DFT results

Formula; Space group; Theory; Calculated band gap [eV]
TiV3; #63; PBEsol; 0.00